Calculated properties

Compound	Case	Functional	Remark	Bader charge on the adsorbate (net) [e]	Change in surface work function after adsorption [eV]	Wavenumber of the stiffest harmonic adsorbate mode [cm⁻¹]
CH₃CHCH₂ on the Si-terminated PtSi(011) surface (axes b < a < c) with a precoverage of 12.7 Pt per nm²	surface cell area 1.58 nm²	rev-vdW-DF2	the surface itself rearranges; the layer rearranges into a lower form than its reference; the layer has a lower arrangement that the search missed; the layer is metastable	0.06	-0.49	3011